DFT results

crystal	case	method	remark	F binding energy relative to interstitial F 5.4 Å into a-In3GaZn2O8, positive if bound, EF at the VBM of a-In3GaZn2O8 [eV]	binding energy (positive if bound) relative to interstitial F 5.4 Å into the amorphous In3GaZn2O8, Fermi level at mid-gap of amorphous In3GaZn2O8 [eV]	binding energy relative to interstitial F 5.4 Å into amorphous In3GaZn2O8, bound positive, Fermi level at the amorphous In3GaZn2O8 conduction band edge [eV]
oxygen vacancy with incorporated fluorine near the interface between amorphous HfO2 and the amorphous In3GaZn2O8 beneath it	6.4 Å deep in a-In3GaZn2O8, measured from interface 1	DFT-HSE06	one site in one model; a lower structure may be missing; not checked against measurements	-1.27	0.99	1.52